We ran PBEsol on interstitial hydrogen atom at the 1/2⟨111⟩ screw dislocation in tungsten (W) in Im-3m (dislocation with b = 1/2⟨111⟩ lying along ⟨111⟩, defect–image distance 8.2 Å along the line) and found that its H nearest-neighbour distance at the dislocation core is 1.95 Å, its Löwdin atomic charge of H at the dislocation core is -0.11 e, its distance r from the core center, most stable site is 2.1 Å and its excess Voronoi volume of its most stable site in the clean dislocation core is 2.4 %.
We ran r2SCAN on H_i at the I2 fault lying in the (0001) plane in titanium (Ti) in P6_3/mmc and found that its d_min(H–X) at the minimum-energy site in the fault, X = any neighbouring atom is 2.085 Å, its nearest-neighbor distance of H far from the fault is 2.084 Å and its relaxation volume far from the fault is 1.5 Å³.
We ran r2SCAN on interstitial H at the Lomer edge dislocation in Ge in Fd-3m (Burgers vector 1/2⟨110⟩, line along ⟨110⟩, glide plane (001), core structure: 5/7 ring, one defect per 16.1 Å of line) (remark: the crystal between the cell's cores is strongly sheared) and found that its nearest-neighbor distance of H at the dislocation core, charge state 0 is 1.76 Å, its net atomic charge of H at the dislocation core from Löwdin population analysis, charge state 0 is -0.04 e, its Hirshfeld magnetic moment of H at the dislocation core in charge state 0 is 0.02 μ_B, its distance r from the core center, most stable site, charge state 0 is 2.4 Å and its excess Voronoi volume, in the undecorated dislocation core, of the lowest-energy site for defect charge 0 is 10.9 %.
When H interstitial at the Si-core Lomer dislocation in silicon carbide (SiC) in F-43m (Burgers vector 1/2⟨110⟩, line along ⟨110⟩, glide plane (001), core structure: 5/7 ring, one defect per 12.3 Å of line) is calculated with r2SCAN (remark: the crystal between the cell's cores is strongly sheared), the nearest-neighbor distance of H at the dislocation core, charge state +1 is 1.12 Å, the net atomic charge of H at the dislocation core from Löwdin population analysis, charge state +1 is 0.13 e, the distance r from the core center, most stable site, charge state +1 is 0.6 Å and the excess Voronoi volume, in the undecorated dislocation core, of the lowest-energy site for defect charge +1 is 15.2 %.
We ran PBEsol on 1/2⟨111⟩ edge dislocation with an H interstitial in molybdenum (Mo) in Im-3m (b = 1/2⟨111⟩, ξ ∥ ⟨112⟩, (110) glide plane, defect repeated periodically every 7.7 Å along the line) and found that its nearest-neighbor distance of H in the bulk is 1.83 Å and its Löwdin charge of H in the bulk is -0.13 e.
When H interstitial at the (1/2)⟨110⟩ dislocation of 60° character in rhodium (Rh) in Fm-3m (b = 1/2⟨110⟩, ξ ∥ ⟨110⟩, (111) glide plane, defect repeated periodically every 8.0 Å along the line) is calculated with PBEsol, the nearest-neighbor distance of H in the bulk is 1.93 Å and the Löwdin charge of H in the bulk is -0.11 e.
We ran RPBE on H interstitial at a prismatic ⟨a⟩ edge dislocation in cobalt (Co) in P6_3/mmc (1/3⟨11-20⟩(1-100) slip system, line direction ξ = [0001], 1 defect per 8.2 Å of line length) and found that its H nearest-neighbour distance at the dislocation core is 1.79 Å, its Löwdin atomic charge of H at the dislocation core is -0.28 e, its Hirshfeld-projected atomic moment of hydrogen at the dislocation core is 0.02 μ_B, its distance r from the core center, most stable site is 2.6 Å and its excess Voronoi volume of its most stable site in the clean dislocation core is 8.2 %.